Computed values

With r2SCAN, we obtain for an O atom (bonded to 1 In, 2 Ga and 1 Zn; 3.00 Å from the defect) at interstitial H (charge +1; as a hydroxyl; nearest metals Ga at 2.5 Å, Ga at 2.5 Å, In at 2.7 Å, In at 2.7 Å and In at 3.0 Å) in InGaZnO4 (amorphous, quench rate = 3 K/ps) (remark: not checked against measurements; a learned potential made the glass; without the cell's charged background, about 0.2 eV higher per unit of positive charge; with the core hole its sign may differ) an initial-state contribution to the O 1s binding energy shift from the average over O atoms in the defect-free film of 0.14 eV and an O 1s binding energy shift in the initial-state approximation, relative to the same atom without the defect of 0.15 eV.